Computed values

compound; space group; theory; remark; result
TiW3Si2C6; P3m1; MACE-MPA-0 (machine-learned potential); -; lowest ω_opt(Γ) (< 0 if imaginary) -34.06 cm-1
rhombohedral Al4Cu2Co; R-3m; EAM (force field); doubtful: it relaxed to a cell whose proportions differ from the given one's by over 8%; "elastic constant C44 32.86 GPa; ν (Hill average) 0.336; polycrystalline longitudinal sound velocity 5.473 km s⁻¹; v_t (polycrystal) 2.723 km s⁻¹; Debye temperature from elastic constants 372.9 K"